DFT results

| crystal | symmetry | functional | average Bader charge of Rb [e] | average Bader charge of Tb [e] | average Bader charge of Er [e] | average Bader charge of Te [e] |
|---|---|---|---|---|---|---|
| Rb2TbErTe4 | P2/m | r2SCAN+rVV10 | 0.77 | 1.79 | 1.81 | -1.29 |